Simulation summary

Within PBEsol ΔSCF on r2SCAN+rVV10 geometries, a Sb atom (in C6H18ClInSbSi2; bonded to 2 Si and In) of the adsorbed product of the step O-InCl2* + Sb(SiMe3)3 → O-InCl(Sb(SiMe3)2)* + SiMe3Cl (earlier: InCl3 monomer binds at O-H and loses Cl as HCl) on OH-terminated α-cristobalite SiO2(101) bearing 4.9 single Si–OH groups per square nanometer (coverage 0.61 per nm²) (remark: not checked against measurements; the product may have lower forms; less sure, as electrons probably drifted into a level that the hole pulls down) is found to have a core-level Sb 3d5/2 binding-energy shift (relative to Sb bonded to 3 Si in gaseous Sb(SiMe3)3) of 0.63 eV.

An O atom (bonded to 1 In and 2 Ga; 2.78 Å from the defect) at an O vacancy holding two H (charge +2; as one H on metal and a hydroxyl; the missing O was bonded to 2 In and 2 Ga; nearest metals Ga at 1.9 Å, In at 2.2 Å, In at 2.3 Å, Ga at 3.3 Å and Ga at 3.5 Å) in a-InGaO (In:Ga = 2:1) was studied in r2SCAN (remark: not checked against measurements; a learned potential made the glass; without the cell's charged background, about 0.2 eV higher per unit of positive charge; with the core hole its sign may differ), where its initial-state O 1s binding-energy shift (relative to its element's mean in the defect-free film) equals 0.32 eV and its initial-state O 1s binding-energy shift (relative to the same atom without the defect) equals 0.16 eV.

Within LDA on rescaled PBEsol geometries, the (223) surface of Ni (nickel) in Fm-3m (unreconstructed, vicinal to (111)) (remark: not checked against measurements) is found to have a work function of 5.3 eV. When Ni (Fm-3m) is measured, the work function is 5.03 eV (polycrystal, thermionic).

a single Cl adatom on bare InAs(110) was studied in HSE06//r2SCAN+rVV10 (remark: the same calculation in r2SCAN+rVV10 missed its lab check on barriers; the program warned about an electronic state), where its hopping diffusion barrier in the easiest direction equals 0.394 eV and its hopping diffusion barrier in the second easiest direction equals 0.705 eV.

Within r2SCAN+rVV10, the reaction Ti(NMe2)3* → Ti(NMe2)2* + NMe2* (further dissociation; following Ti(NMe2)4 → Ti(NMe2)3* + NMe2*; the grafted Ti is bonded to four Mo of the surface) on adsorbate-free Mo(110) (1.12 nm² cell) is found to have a Bader charge of the reacting Mo atom at the transition state of 0.16 e, a Bader charge of the reacting Ti atom at the transition state of 1.51 e and a Bader charge of the reacting N atom at the transition state of -1.19 e.

Within r2SCAN on r2SCAN+rVV10 geometries, intact adsorbed HI on hydroxylated monoclinic HfO2(-111), with 2.3 terminal OH and 2.3 bridging OH per nm² (coverage 0.76 per nm²) (remark: at best metastable, as a reacted form is lower) is found to have a shift of the vacuum level by the adsorbate (relative to the adsorbate-free surface) of -0.12 eV.

AlH2Cp adsorbed on Al-terminated Ni2Al3(10-11) was studied in rev-vdW-DF2 (remark: an adsorbate's ring lies on the surface, and has nearly left its metal), where its zero-point energy change on adsorption equals -0.02 eV, its net Bader charge on the adsorbate equals -2.92 e, its work function change on adsorption (one adsorbate per 1.21 nm²) equals 0.11 eV and its highest harmonic wavenumber of the adsorbate equals 2948 cm-1.

The etch step ClF3(g) → Cl (on 2 O) + 3 F (each on 1 Ti) (ClF3 breaking its Cl-F bond) on pristine TiO2-terminated (001) facet of SrTiO3 in its tetragonal phase (1.21 nm² cell) was studied in r2SCAN+rVV10 (remark: not checked against measurements; a lower path may exist), where its activation barrier (from the adsorbed state) equals 0.12 eV, its transition-state energy (relative to the separated reactants) equals -2.25 eV and its reverse barrier equals 3.29 eV.

An O atom (bonded to 2 In and 3 Zn; 3.88 Å from the defect) at an O vacancy holding two H (charge 0; as two H on metals; the missing O was bonded to 2 In and 2 Zn; nearest metals Zn at 1.9 Å, In at 2.2 Å, In at 2.5 Å, Zn at 2.7 Å and Zn at 3.6 Å) in a-InZnO (In:Zn = 1:5) was studied in r2SCAN (remark: not checked against measurements; a learned potential made the glass; with the core hole its sign may differ), where its initial-state O 1s binding-energy shift (relative to its element's mean in the defect-free film) equals 0.10 eV and its initial-state O 1s binding-energy shift (relative to the same atom without the defect) equals -0.21 eV.

the aqueous reaction H2O2 + SiF(OH)2(CH2SiH3) → H2O + SiF(OH)2(OCH2SiH3) (undissociated molecules at 1 mol/L in pure water, no explicit solvent) was studied in ωB97M-V/C-PCM//B3LYP-D4 (remark: checked against only a few measurements), where its Gibbs energy of reaction at 25 °C equals -300.7 kJ/mol.

Within harmonic transition-state theory on RPBE//rev-vdW-DF2, cleavage of Ti(CH3)Cl3* into Ti(CH2)Cl3* + H* on an Al3Ti(110) slab terminated by Al and pre-covered by 3.6 CH3CH(CH2)CH3 per nm² (1.4 nm² cell) (remark: a lower path may have been missed; may be too fast, as any rise to the separated fragments isn't counted) is found to have a log10 of the reaction probability per collision from the gas (300 °C, if the layer doesn't block it) of -26.8.

Within r2SCAN+rVV10, Y,W-codoped polar orthorhombic Hf0.5Zr0.5O2 (Pca2₁) with 12.5% Y and 6.25% W on the cation sites (stress-free, one quasi-random Hf13Zr13Y4W2O64 cell, uniform polarization reversal with the polar and spacer layers swapping roles) (remark: not checked against measurements) is found to have a switching barrier of 28.2 meV per formula unit, an energy of the reversed state relative to the start, with the dopants left in place of 4.4 meV per formula unit and a spontaneous polarization (half the charge switched along c) of 47.6 μC/cm².

An O atom (neighbours In at 2.11 Å (which has 6 O), In at 2.21 Å (5 O), In at 2.29 Å (5 O), In at 2.38 Å (4 O); 2.97 Å from the defect) at an O vacancy holding one H (charge -1; as H on metal; the missing O was bonded to 4 In; nearest metals In at 1.9 Å, In at 2.2 Å, In at 2.4 Å, In at 2.4 Å and In at 3.4 Å) in In2O3 (amorphous) was studied in LAK ΔSCF on r2SCAN geometries (remark: not checked against measurements; a learned potential made the glass; it may ionize in a larger cell; metals trap two of the electrons, and in HSE06 such forms are almost never as stable as charge +1; includes a lasting rearrangement of the glass; without the cell's charged background, about 0.2 eV higher per unit of positive charge), where its core-level O 1s binding-energy shift (relative to its element's mean in the defect-free film) equals -0.27 eV.

Ordered Zr-for-Cu substitution (1 per 16 Cu sites) in Cu (copper) in Fm-3m (neutral Cu15Zr cell of symmetry Fmmm, in tension along [110], other stresses relaxed) was studied in r2SCAN, where its transverse strain (perpendicular to the load and to [001], at 1% tensile strain) equals 0.3 %, its transverse strain (perpendicular to the load and to [001], at 2.5% tensile strain) equals 0.6 %, its transverse strain (perpendicular to the load and to [001], at 3.8% tensile strain) equals 0.9 %, its transverse strain (perpendicular to the load and to [001], at 4.4% tensile strain) equals 1.1 %, its transverse strain (perpendicular to the load and to [001], at 5% tensile strain) equals 1.3 % and its transverse strain (perpendicular to the load and to [001], at 6.2% tensile strain) equals 1.8 %.

Within r2SCAN+rVV10 on r2SCAN geometries, silver interstitial in amorphous LaAlO3 (charge 0, mean over cells' lowest sites) (remark: not checked against measurements; a learned potential made the glass) is found to have a solution energy (against bulk Ag) of 2.45 eV and a solution energy (against a free Ag atom) of -0.72 eV.

Within LAK ΔSCF on r2SCAN geometries, a Zn atom (with a share of the trapped electrons; neighbours O at 1.89 and 2.11 Å; nearest metal Zn at 2.40 Å; 4.18 Å from the defect) at interstitial H (charge -1; as a hydroxyl; nearest metals Zn at 2.3 Å, Zn at 2.3 Å, Ga at 2.4 Å, Zn at 2.4 Å and Zn at 2.6 Å) in a-GaZnO (Ga:Zn = 1:5) (remark: not checked against measurements; a learned potential made the glass; it may ionize in a larger cell; metals trap two of the electrons, and in HSE06 such forms are almost never as stable as charge +1; without the cell's charged background, about 0.2 eV higher per unit of positive charge) is found to have a core-level Zn 2p binding-energy shift (relative to its element's mean in the defect-free film) of -0.34 eV.